* Co₃O₈V₃ (R3̄m): DFT (r2SCAN) density 5.25 g/cc
* AuCs₂CuO₂ (Imm2): DFT (r2SCAN) density 5.99 g/cc, energy relative to competing phases 6 meV per atom, cohesive energy 3.40 eV atom⁻¹
* K3Sc3Zr2O10 (Ama2): r2SCAN+rVV10 density 3.56 g/cc, energy relative to competing phases 25 meV per atom, cohesive energy 6.42 eV atom⁻¹
* BaSrHf2O6 (I-42m): DFT (r2SCAN) density 7.96 g/cc, energy relative to competing phases 14 meV per atom, cohesive energy 7.00 eV atom⁻¹
* Cl2O4 (P21): r2SCAN+D4 density 2.27 g/cc, energy relative to competing phases 241 meV per atom
* ZrBe2Si2 (P-3m1): DFT (r2SCAN) density 3.73 g/cc, energy relative to competing phases 230 meV per atom, cohesive energy 4.78 eV atom⁻¹, electronic density of states at the Fermi level N(E_F) 0.18 per eV per atom
* F₇Fe₂Tl (P2₁): r2SCAN+U density 4.79 g/cc, energy relative to competing phases 30 meV per atom
* RhScSi (Pnma): DFT (r2SCAN) density 6.12 g/cc, energy relative to competing phases -78 meV per atom, cohesive energy 5.89 eV atom⁻¹, electronic density of states at the Fermi level N(E_F) 0.35 per eV per atom
* Nb4Co8Al3Si (Pm-3m): DFT (r2SCAN) density 7.63 g/cc, energy relative to competing phases 17 meV per atom, cohesive energy 5.39 eV atom⁻¹, electronic density of states at the Fermi level N(E_F) 0.13 per eV per atom
* LaNbO₆Ti (P312): DFT (r2SCAN) density 5.13 g/cc, energy relative to competing phases 23 meV per atom, cohesive energy 6.94 eV atom⁻¹
* BRh₃Sc (P4/m): DFT (r2SCAN) density 8.76 g/cc, energy relative to competing phases 74 meV per atom, cohesive energy 6.04 eV atom⁻¹, electronic density of states at the Fermi level N(E_F) 0.47 per eV per atom
* Hf₂KNO₃ (Cmcm): DFT (PBE) density 7.98 g/cc, energy relative to competing phases 18 meV per atom, cohesive energy 6.63 eV atom⁻¹
* Co₂NbSn (Fm3̄m): DFT (r2SCAN) density 9.36 g/cc, energy relative to competing phases 95 meV per atom, cohesive energy 4.92 eV atom⁻¹, electronic density of states at the Fermi level N(E_F) 0.35 per eV per atom; vs experiment: density 9.43 g/cm³ (AlCu2Mn type, X-ray density)
* IIn₂La₂ (P6₃/mmc): DFT (PBE) density 6.42 g/cc, energy relative to competing phases 58 meV per atom, cohesive energy 3.63 eV atom⁻¹, electronic density of states at the Fermi level N(E_F) 0.59 per eV per atom
* beta-beryllium hydroxide: DFT (r2SCAN) density 1.94 g/cc, energy relative to competing phases -5 meV per atom, cohesive energy 4.65 eV atom⁻¹; vs experiment: density 1.92 g/cm³ (298 K), cohesive energy 517.98 kcal/mol (single crystal, atomization enthalpy at 298.15 K)
* S₃SnTl₂ (Pnma): DFT (r2SCAN) density 6.35 g/cc, energy relative to competing phases -7 meV per atom, cohesive energy 3.21 eV atom⁻¹; vs experiment: S3SnTl2 (monoclinic, C2/m): density 6.34 g/cm³